[DFT-PBEsol] Nb4CN3 (Cmmm, orthorhombic): volume = 10.6 Å³/atom
[rev-vdW-DF2] Sr2TeCl2 (R-3m, rhombohedral): formation energy = -2.27 eV/atom
[DFT-r2SCAN] ZrTi7N4 (Amm2), +2.4% uniaxial strain along [100]: volume = 13.0 Å³/atom
[DFT-PBEsol] zircon gadolinium vanadate, +1.5% uniaxial strain along [110], other dimensions held: mean electron effective mass = 1.04 m_e
[rigid-ion Morse (force field)] Sr2GeO4 (Fddd), -0.8% uniaxial strain along [100]: volume = 16.6 Å³/atom
[HSE06@PBE] InGaPAs (Cm, monoclinic), +2% uniaxial strain along [001]: calculated smallest direct gap = 0.636 eV
[PET-MAD-S 1.6 (machine-learned potential)] Hf2V2C3N (R-3m, rhombohedral) (remark: without LO-TO splitting): highest zone-center phonon frequency = 690 cm-1
[DFT-r2SCAN] La3Ni4Ga2 (C2/m, monoclinic), +0.8% biaxial strain in the (100) plane: lattice constant a = 10.15 Å, lattice constant b = 4.252 Å, lattice constant c = 8.276 Å, density = 7.447 g/cm³, mean distance to the nearest neighbour = 2.604 Å, shortest distance from Ni to its first shell of neighbours = 2.436 Å
[DFT-PBEsol] CaCrO2 (P4/mmm, tetragonal) (remark: not the ground state): volume = 11.6 Å³/atom
[DFT-PBEsol] Mg3RuPd2Ge3 (P-62m): volume = 15.9 Å³/atom
[HSE06+D3] C6H4BBrO2 (C2/c), -1.5% biaxial strain in the (001) plane: mean electron effective mass = 1.45 m_e
[r2SCAN+rVV10] FePSe4 (C2/m, monoclinic): lattice constant a = 11.94 Å, lattice constant b = 3.426 Å, lattice constant c = 6.061 Å, density = 5.469 g/cm³, mean distance to the nearest neighbour = 2.396 Å, β of the conventional cell = 99.63 °
[DFT-r2SCAN] PbSn5Se6 (C2/m, monoclinic): density = 6.382 g/cm³, mean distance to the nearest neighbour = 2.993 Å, lattice constant a = 7.411 Å, lattice constant b = 12.82 Å, lattice constant c = 7.404 Å, β of the conventional cell = 109.5 °
[PBEsol+DMFT] ScCuF6 (R-3m, rhombohedral): calculated band gap = 4.35 eV
[DFT-HSE06] RbMnSe2 (I-4m2, tetragonal): net magnetic moment = 1.00 μB/atom
[r2SCAN-L] In2Al3AsSb4 (R3m): volume = 30.3 Å³/atom